Calculated properties

Task: estimate the GFN1-xTB (tight binding) result for zinc-blende AlP in F-43m.
Answer: Vickers hardness (empirical estimate) 5.739 GPa, longitudinal speed of sound in a polycrystal 7.341 km/s, transverse speed of sound in a polycrystal 4.121 km/s and elastic Debye temperature 491.0 K
Measurements on it find a microindentation hardness of 5.5 GPa and a Debye temperature of 687 K (300 K).